Formula, Space group, Case, Theory, Remark, Result
SnCdAt4, P2_1/m, -, optB86b-vdW, -, hole mass (harmonic mean over directions) 0.659 m_e
HfTi2SiC4, P3m1, "In substituting for Ti (site 1 of 2), 1 in 8", PET-OMat-S (machine-learned potential), -, substitution energy 3.27 eV
OsCs2Cl5Br, I4mm, "(100) facet, 7.3 Å slab", DFT-PBEsol, -, work function 5.16 eV
Al2Ti5C3 MAX phase, -, "Zn-for-Al substitution, 1-in-8 replacement", DFT-PBEsol, -, density of states within about 0.4 eV of the Fermi level 0.394 states/eV per atom
SnAgLu, -, "thin (10-10)-oriented layer, thickness of about 8 Å, with substitution of the outermost Ag by Li", DFT (r2SCAN), -, density of states within about 0.2 eV of the Fermi level 0.618 states/eV per atom
In4AsSb3, Pm, "neutral Sb vacancy (site 1 of 3), 32-atom cell, from the pure elements", DFT-PBEsol, -, formation energy 2.12 eV
SnGeO4, Pmmm, "(001) facet, 9.8 Å slab", SCAN, -, electron affinity 5.56 eV
AlAg2La8, C2/m, "(110) facet, 14.8 Å slab", r2SCAN+SOC, -, work function 2.72 eV
NiFrBr3, P6_3/mmc, -, DD-RSH-CAM, -, calculated widest gap near the Fermi level 6.088 eV; calculated gap between filled and empty levels 6.088 eV; largest spin moment on one atom 1.828 μB
Al4Ga4N7P, Cm, "neutral P self-interstitial, simulation box of 32 atoms", DFT (r2SCAN), -, largest shift of a host atom 0.981 Å
Au4PtCr3, Cmmm, -, hybrid DFT (HSE06), not the ground state, density of states within about 0.4 eV of the Fermi level 0.351 states/eV per atom; spin polarisation near the Fermi level 40.45 %; largest spin moment on one atom 4.092 μB; energy of mixing from Cr3Pt5 and Cr3Au5 in the Cmmm structure 23.84 meV/atom
AgW3, Immm, -, PET-OMat-S (machine-learned potential), -, shear modulus (Hill average) 74.24 GPa; Young's modulus (Hill average) 201.2 GPa; Poisson's ratio (Hill average) 0.355; longitudinal speed of sound in a polycrystal 4.456 km/s; transverse speed of sound in a polycrystal 2.114 km/s; elastic Debye temperature 278.2 K